HfZrIr6 in P4/mmm, Ti substituting for Zr, 1 in 4 by r2SCAN meta-GGA -> unit cell dimension a 5.565 Å, unit-cell parameter c 3.939 Å, mean dopant-site bond length (CN = 12) 2.742 Å, change in average atomic volume -0.942 %
Al5PdRh4 (110) surface in P4/mmm, 6.3-Å-thick slab by r2SCAN meta-GGA -> DOS near E_F (about ±0.2 eV) 0.518 states/eV per atom
Au4Ti in C2/m, As replacing Au, substitution level 1/24 by r2SCAN meta-GGA -> unit cell dimension a 9.169 Å, lattice parameter b 4.016 Å, unit-cell parameter c 6.524 Å, mean dopant-site bond length (CN = 12) 2.932 Å, change in average atomic volume 0.820 %
Ni2W3N in P4_132, P replacing N, substitution level 1/4 by DFT-LDA -> DOS near E_F (about ±0.4 eV) 0.614 states/eV per atom
plumbous oxide (010) surface in P2_12_12_1, 8.2-Å-thick slab by DFT-LDA -> electron affinity χ 2.58 eV
CoCa2Si2O7 in P-42_1m, Al replacing Co, substitution level 1/4 by r2SCAN meta-GGA -> theoretical largest energy gap near the Fermi level 1.316 eV, theoretical ε(lowest unoccupied) − ε(highest occupied) 0.000 eV
Al2Ti (010) surface in Pmmn, 9.4-Å-thick slab by SG4 -> DOS near E_F (about ±0.2 eV) 0.824 states/eV per atom
Ge2Sb2Se5 in Cm by DFT-LDA -> average volume per atom 24.6 A^3/atom